Calculated properties

Q: What does HSE06 ΔSCF on r²SCAN+rVV10 geometries give for a C atom (in C2H5Zn; bonded to 3 H and C) of reacted ZnEt2 (split into C2H5Zn (on O) and C2H5 (on Zn)) on (0001) face of wurtzite-structure ZnO after hydroxylation, carrying 5.6 OH bridges per nm² (coverage 0.92 per nm²) (remark: not checked against measurements; the slab has an unscreened polarization field; other products may be lower)?
A: The core-level C 1s binding-energy shift (relative to C bonded to 3 H and C in gaseous ZnEt2) is -2.32 eV.

Q: What does DFT (PBEsol) give for gallium as a solute on the (111) face of Cu in Fm3̄m, No. 225 (unreconstructed, with the A step (close-packed, with a square microfacet), on the vicinal (557) surface with terraces 12.4 Å wide, one Ga per 7.6 Å of step, with Ga in place of a top-layer Cu atom at the step's foot) (remark: converged only to about 0.04 eV)?
A: The change in the work function from the clean surface's is 0.01 eV.

Task: estimate the HISS + transition-state theory with a kT/h prefactor result for regular Al–O bond, near-interface, Al₂O₃ on GaAs(001) with As termination (2.7 Å into the amorphous Al2O3 from interface 1, the upper As-terminated (001) face of GaAs against Al2O3, total charge 0, reaction: Al-O + H2 → Al-H + H-O) (remark: one path at one site in one model; the bonds that change differ from those named; not checked against measurements).
Answer: log10 of the zero-point-corrected forward rate per second (at 125 °C) 0.4, log10 of the zero-point-corrected forward rate per second (at 400 °C) 5.8, log10 of the zero-point-corrected reverse rate per second (at 125 °C) 2.5 and log10 of the zero-point-corrected reverse rate per second (at 400 °C) 7.0

Task: estimate the PBEsol on HSE06 geometries result for an In-on-Sn substitution in rutile SnO₂ in P4₂/mnm, No. 136 (charge 0, spin 1/2, about Cs symmetry).
Answer: net spin on all the In atoms 0.00 electrons, net spin on all the O atoms 1.03 electrons and net spin on all the Sn atoms -0.03 electrons

Task: estimate the r²SCAN+rVV10 on rescaled rev-vdW-DF2 geometries result for one tantalum atom incorporated on the silicon sublattice of ScSi at 2.1 Å below the scandium-terminated (010) face (axes c < a < b, Ta relaxes off the site) (remark: the same calculation in rev-vdW-DF2 missed its lab check on pure metals; a host atom moved far off its site).
Answer: substitution energy (Ta taken from solid Ta, Si returned to solid Si) 3.46 eV

Q: What does r2SCAN meta-GGA give for an O vacancy (charge +2) in amorphous InGaZnO_x (In/Ga/Zn molar ratio 1/4/1) (remark: not checked against measurements; a learned potential made the glass; with the core hole its sign may differ; most sites include a lasting rearrangement of the glass)?
A: The scatter (1σ) of the initial-state O 1s binding-energy shift (among 34 sites, each averaged over the O within 4 Å of the defect, relative to the same atoms without it) is 0.14 eV.

Q: What does rev-vdW-DF2 give for the band of the bend of OH bonded to Si (mixed with the skeletal bend at CH bonded to two C and Hf; the lower in wavenumber of 2 such; one mode per cell) at the reacting site after the step O-H* + Hf(MeCp)2Me(OMe) → O-Hf(MeCp)2(OMe)* + CH4 on low-cristobalite SiO₂(101) (single-silanol coverage: 4.9 nm⁻²) (1.6 nm² cell) (remark: such values missed their lab check in r2SCAN+rVV10; the product may have lower forms)?
A: The harmonic wavenumber is 850 cm-1.

Q: What does HSE06 hybrid DFT give for the Ge–Cd complex (Ge_Ga–Cd_Ga) in Ga1 N1 (in its lowest form at each charge) (remark: not checked against measurements)?
A: The lowest principal value of the elastic dipole (positive if it expands the crystal) (charge +1, Fermi level at the valence band top) is 6.8 eV, the middle principal value of the elastic dipole (positive if it expands the crystal) (charge +1, Fermi level at the valence band top) is 9.1 eV and the highest principal value of the elastic dipole (positive if it expands the crystal) (charge +1, Fermi level at the valence band top) is 12.4 eV.

Q: What does HSE06 (partly with r²SCAN force constants) + T-matrix give for Y on Mg's site in MgO in Fm-3m (charge +1) (remark: not checked against measurements; the defect's scattering is probably a little low; a charged defect's resonance can depend on the cell's size)?
A: The lowest resonant phonon-scattering frequency (sharp or broad, from the scattering phase shifts) is 5.6 THz.

Task: estimate the rev-vdW-DF2 with HSE06 band edges result for an Au-on-Ge substitution in ordered GeSe₀.₇₅S₀.₂₅ in P1̄, No. 2 (an ordered alloy, on the 2i site with 1 S + 2 Se neighbours at a mean 2.53 Å, with the pure elements as reservoirs) (remark: not checked against measurements).
Answer: formation energy with Fermi level in mid gap 1.07 eV and most stable charge with Fermi level in mid gap -1 e

Task: estimate the HSE06 hybrid DFT result for the Ta–S complex (Ta_Hf–S_O) in monoclinic HfO₂ (charge -1, spin 1, on the O site with 3 Hf at a mean 2.08 Å, about C1 symmetry, nucleus: S with 1 Ta at 2.33 Å, 3 Hf at 2.37 to 3.07 Å and 1 O at 2.68 Å, part of the defect, 2.33 Å from the atom with the most spin).
Answer: quadrupole coupling eQVzz/h of ³³S -6.87 MHz, field-gradient asymmetry η 0.65, net spin on the atom (in its Voronoi cell) 0.058 electrons, net s spin on the atom (in its PAW sphere) -0.003 electrons, net p spin on the atom (in its PAW sphere) -0.015 electrons and net d spin on the atom (in its PAW sphere) 0.020 electrons

Task: estimate the r2SCAN meta-GGA result for an O atom (bonded to 2 In and 2 Ga; 2.93 Å from the defect) at an O vacancy holding two H (charge +2; as one H on metal and a hydroxyl; the missing O was bonded to 2 In and 2 Ga; nearest metals Ga at 1.9 Å, In at 2.2 Å, In at 2.3 Å, Ga at 3.3 Å and Ga at 3.5 Å) in amorphous oxide of In and Ga in the atomic ratio 2:1 (remark: not checked against measurements; a learned potential made the glass; without the cell's charged background, about 0.2 eV higher per unit of positive charge; with the core hole its sign may differ).
Answer: initial-state O 1s binding-energy shift (relative to its element's mean in the defect-free film) 0.79 eV and initial-state O 1s binding-energy shift (relative to the same atom without the defect) 0.01 eV

Q: What does HSE06 on r²SCAN geometries give for an O atom (bonded to 1 In and 3 Zn; 3.53 Å from the defect) at an O vacancy (charge +2; the missing O was bonded to 1 In and 3 Zn; nearest metals Zn at 2.3 Å, Zn at 2.3 Å, Zn at 2.5 Å, In at 2.5 Å and Zn at 3.1 Å) in amorphous oxide of In and Zn in the atomic ratio 1:3 (remark: such values missed their lab check; a learned potential made the glass; includes a lasting rearrangement of the glass)?
A: The quadrupole coupling C_Q of ¹⁷O is -3.05 MHz.

Task: estimate the r²SCAN on r²SCAN+rVV10 geometries result for the adsorbed product of the step O-H* + O-Ta(NMe2)4* → (O)2Ta(NMe2)3* + HNMe2 (earlier: Ta(NMe2)5 binds at O-H and loses NMe2 as HNMe2) on amorphous Ta₂O₅ surface with OH at an areal density of 4.7 nm⁻² (coverage 0.79 per nm²) (remark: one small patch, and a learned potential made the glass; the surface is metastable, as it has a lower form; the product may have lower forms).
Answer: shift of the vacuum level by the adsorbate (relative to the adsorbate-free surface) -0.85 eV

Task: estimate the rev-vdW-DF2//r²SCAN+rVV10 result for the etch step *PH2 + *PH → *P + PH3(g) (PH3 forming from PH2 and a neighbouring PH; once the site has reacted with 3 HCl) on bare GaP(110) (1.25 nm² cell) (remark: not checked against measurements; the initial surface may have a lower form; the product's form varies between like surfaces).
Answer: reaction energy (to the separated products) 1.98 eV and reaction energy (to the adsorbed products, before desorption) 1.11 eV

Task: estimate the TASK on r²SCAN geometries result for Zn2SnO4 (P4122) with F on 3.12% of the O sites (1.5×10²¹ cm⁻³) (periodic array of neutral dopants, site beside 3 Zn and 1 Sn, at the undoped r2SCAN lattice, site symmetry 1, no spin-orbit coupling) (remark: the same calculation in HSE06 missed its lab check; another form is close in energy, and other methods may prefer it).
Answer: Fermi level above the valence band edge 4.059 eV, rise of the absorption edge 1.165 eV, optical effective mass of the electrons 0.492 m_e and unscreened plasma energy 2.08 eV

Q: What does r²SCAN molecular dynamics give for one impact of a neutral 25 eV Ar atom on initially bare W(110), after adding 14.2 F per nm² (incident along the normal, aimed at a point 0.1 Å from the middle of the widest gap between the top atoms, on a line that passes 1.92 Å from F 1.6 Å above the top and 1.74 Å from F 1.2 Å above the top, slab at 0 K, depths below the host's highest atom, negative above it) (remark: one trajectory, not a mean)?
A: The gain in potential energy (at 1.2 fs) is -0.03 eV, the gain in potential energy (at 7.1 fs) is 0.08 eV, the gain in potential energy (at 13 fs) is 1.00 eV, the gain in potential energy (at 19 fs) is 3.88 eV, the gain in potential energy (at 26.8 fs) is 9.21 eV and the gain in potential energy (at 32.8 fs) is 16.73 eV.

Q: What does LAK on r²SCAN geometries give for an O atom (bonded to 2 In and 1 Ga; 3.00 Å from the defect) at an O vacancy holding two H (charge 0; as two H on metals; the missing O was bonded to 2 In and 2 Ga; nearest metals Ga at 2.2 Å, In at 2.3 Å, In at 2.4 Å, Ga at 2.5 Å and In at 3.4 Å) in amorphous InGaZnO_x (In/Ga/Zn molar ratio 2/3/1) (remark: such values missed their lab check; a learned potential made the glass)?
A: The quadrupole coupling C_Q of ¹⁷O is 6.04 MHz.

Task: estimate the harmonic transition-state theory on rev-vdW-DF2 result for the elementary step HCl* → Cl* + H* over the silicon-terminated (112) facet of tetragonal WSi₂ with fluorine preadsorbed at 12.1 atoms nm⁻² (1.24 nm² cell) (remark: this method missed its lab check on clean surfaces' barriers; the layer has a lower arrangement that the search missed; the surface itself rearranges; the layer rearranges into a higher form than its reference, and a lower one may exist; the search may have missed a lower arrangement of the layer; may include a further rebuilding of the surface; the saddle is mainly another motion than the bond's breaking).
Answer: log10 of the reaction probability per collision from the gas (300 °C, if the layer doesn't block it) -7.7

Task: estimate the rev-vdW-DF2 result for an ordered monolayer of the carboxylic acid C19H38O2 (R-COOH → RCOO* + ½ H2, R = octadecyl) on bare Pt(111) (3.75 molecules per nm², 1 per cell).
Answer: number of gauche bonds in the tails 0 per cell, mean number of bonds to the surface 2 per molecule and mean bond length from the molecule's O to the surface's Pt 2.12 Å

Task: estimate the HSE06-D3(BJ)//r²SCAN+rVV10 with a ωB97M-V cluster correction result for the reaction I* + H* → HI(g) (recombinative desorption) at two top atoms that face each other across a trough (Ge-I and Sn-H) on Ge(110) surface with all other surface sites capped by H (1.36 nm² cell) (remark: not checked against measurements).
Answer: reaction energy (to the separated products) 2.83 eV

Q: What does HSE06 ΔSCF on r²SCAN+rVV10 geometries give for a surface F atom (bonded to Al, and to Si of the adsorbate; 0.1 Å above the adsorbate-free surface's top heavy atom) beside reacted SiMe3Cl (split into C3H9Si (on F) and Cl (on Al)) on AlN(0001) slab with three F adatoms per four first-layer Al atoms (coverage 1.00 per nm²) (remark: its lab check passed, but had no case like this; the slab has an unscreened polarization field; the slab's own field lowers the top's lines by roughly 0.55 eV against the substrate's; other products may be lower)?
A: The core-level F 1s binding energy (from the vacuum level of the adsorbate-free surface, calibrated to one measured line) is 693.13 eV.

Q: What does rev-vdW-DF2 give for the reaction Ru(C2H5)Cp(CO)2* + H* → RuCp(CO)2* + C2H6* on Ru(10-11) (remark: this method missed its lab check; the barrier may be far too high, as the path may not begin at the reactant's lowest pose)?
A: The activation barrier from the separately adsorbed reactants is 1.75 eV.

Task: estimate the r²SCAN ΔSCF on r²SCAN+rVV10 geometries result for a surface Si atom (bonded to 3 C, and to F of the adsorbate; 0.1 Å below the adsorbate-free surface's top heavy atom) beside reacted F2 (split into F (on Si) and HF (with H from the slab, with no bond to the surface)) on 4H-SiC(0001), with one H on each top Si atom (coverage 1.02 per nm²) (remark: other products may be lower).
Answer: core-level Si 2p3/2 binding energy (from the vacuum level of the adsorbate-free surface, calibrated to one measured line) 106.46 eV, core-level Si 2p3/2 binding-energy shift (relative to the substrate's own line) 0.83 eV, initial-state part of the Si 2p3/2 shift (relative to the substrate's own line) 0.43 eV and final-state (screening) part of the Si 2p3/2 shift (relative to the substrate's own line) 0.40 eV

Q: What does HSE06 hybrid DFT give for interstitial Ag in HfZrO4 in P21 (an ordered alloy, with the pure elements as reservoirs) (remark: a lower state may be missing; not checked against measurements)?
A: The formation energy with Fermi level in mid gap is 5.80 eV, the most stable charge with Fermi level in mid gap is 1 e, the formation energy with Fermi level at valence band top (charge +3) is 0.83 eV, the formation energy with Fermi level at valence band top (charge +2) is 1.64 eV and the formation energy with Fermi level at valence band top (charge +1) is 2.93 eV.

Task: estimate the HSE06 hybrid DFT result for a-In-Al-Zn-O (In:Al:Zn = 3:1:2) containing an H_i defect (154-atom sample no. 1) (remark: a learned potential made the glass; not checked against measurements; the RPA puts such levels lower in energy).
Answer: transition level below conduction band (+1/-1, between each charge's most stable site, counting only the hydride at -1) -0.88 eV and transition level below conduction band (+1/-1, between each charge's most stable site) -0.53 eV

Q: What does optB86b-vdW on r²SCAN geometries give for vacancy-assisted Re migration in Ru1 Ti1 in Pm3̄m, No. 221 (on Ru's site, paired with a vacancy of Ru) (remark: not checked against measurements; activation energies built on it missed their lab check)?
A: The migration barrier (in all three dimensions) is 4.39 eV and the top of the highest hop in which the guest moves (above the lowest guest-vacancy pair) is 4.39 eV.

Q: What does optB88-vdW on rev-vdW-DF2 geometries give for an ordered monolayer of the phosphonic acid C4H11O3P (R-PO(OH)2 → RPO3H* + ½ H2, R = butyl) on unmodified tantalum (110) (3.72 molecules per nm², 2 per cell) (remark: this kind of calculation missed its lab check; such changes were mostly too negative; noisy by about 0.05 eV)?
A: The change in work function on coating is -2.73 eV.

Task: estimate the ωB97M-V/C-PCM//B3LYP-D4 with no outer waters result for the displacement of 2 H₂O from [Hf(OH)₂(H₂O)₆]²⁺(aq) by C₉H₇NO(aq) to form [Hf(C₉H₆NO)(OH)(H₂O)₅]²⁺(aq) (ligand, in any protonation state: 8-hydroxyquinolinate) (remark: not checked against measurements, and ωB97M-V/SMD's mean absolute error on binding constants is 9.3 log units).
Answer: log10 of the equilibrium constant at 25 °C 8.9

Q: What does r²SCAN+rVV10 give for a top Sc atom (originally bonded to 5 F) carrying 2 THF on five-coordinate site of ScF₃(100) (1.62 nm² cell) (remark: a state may be metastable; includes a rearrangement of the surface)?
A: The Bader charge of the Sc atom is 2.25 e, the total Bader charge of the ligands is 0.15 e, the outward displacement of the Sc atom is 0.17 Å, the length of the Sc atom's shortest bond to the surface is 1.96 Å and the number of the Sc atom's remaining bonds to the surface is 4.

Q: What does transition-state theory on PBEsol with r²SCAN+rVV10's prefactor give for a lone Co adatom on the Au-alloyed Mo(110) surface, with Au in 25% of top-layer sites (remark: not checked against measurements; functionals disagree on its spin; the added element's arrangement is assumed; the prefactor is assumed, and may be tenfold off)?
A: The rate per path of exchange with a surface atom (25 °C) is 26 s⁻¹, the rate per path of exchange with a surface atom (100 °C) is 4300 s⁻¹, the rate per path of exchange with a surface atom (250 °C) is 1.5e+06 s⁻¹ and the rate per path of exchange with a surface atom (400 °C) is 3.7e+07 s⁻¹.

Task: estimate the HSE06 hybrid DFT result for a Si atom (bonded to 3 O at 1.62 to 1.69 Å and 1 Si at 2.38 Å; 1.3 Å from the defect's centre; 1.1 Å into the amorphous SiO2 from the SiO2/HfO2 interface nearest the channel's upper face) at an O vacancy (charge 0; 2.1 Å into the amorphous SiO2 from the SiO2/HfO2 interface nearest the channel's upper face) in a stack of film of HfO₂ on SiO₂-covered Si(001) (remark: one small model of the interface).
Answer: intrinsic-atomic-orbital (IAO) charge of Si (ground state) 1.29 e